tetragonal BeZnTe2 [I-42d]
functional: HSE06 with spin-orbit coupling where it matters, at 300 K
valence-band DOS effective mass md* from HSE06: 0.66 m_0

chalcopyrite BeGeP2
functional: HSE06 with spin-orbit coupling where it matters, at 300 K
valence-band DOS effective mass md* from HSE06: 0.63 m_0

orthorhombic AlYBa2Te5 [Cmc21]
functional: HSE06 with spin-orbit coupling where it matters, at 300 K
valence-band DOS effective mass md* from HSE06: 0.52 m_0

wurtzite InP
functional: HSE06 with spin-orbit coupling where it matters, at 300 K
valence-band DOS effective mass md* from HSE06: 0.65 m_0

PbSnTe2 [R-3m]
functional: HSE06 with spin-orbit coupling where it matters, at 300 K
valence-band DOS effective mass md* from HSE06: 0.09 m_0

monoclinic Cu3GeP7 [P21/m]
functional: HSE06 with spin-orbit coupling where it matters, at 300 K
valence-band DOS effective mass md* from HSE06: 0.89 m_0

cubic BeCd3Se4 [P-43m]
functional: HSE06 with spin-orbit coupling where it matters, at 300 K
valence-band DOS effective mass md* from HSE06: 1.92 m_0

wurtz-stannite HgCu2SiS4
functional: HSE06 with spin-orbit coupling where it matters, at 300 K
valence-band DOS effective mass md* from HSE06: 1.31 m_0